Calculations on MgO [Fm3̄m] ((111)[11̄0] shear loading, all other σ_ij = 0) with r2SCAN yield a separation of the magnesium–oxygen neighbours most extended by the load when sheared to 0% strain of 2.098 angstrom, a separation of the magnesium–oxygen neighbours most extended by the load when sheared to 1.4% strain of 2.111 angstrom, a separation of the magnesium–oxygen neighbours most extended by the load when sheared to 3.5% strain of 2.133 angstrom, a separation of the magnesium–oxygen neighbours most extended by the load when sheared to 7% strain of 2.173 angstrom, a separation of the magnesium–oxygen neighbours most extended by the load when sheared to 10.5% strain of 2.217 angstrom and a separation of the magnesium–oxygen neighbours most extended by the load when sheared to 14% strain of 2.265 angstrom.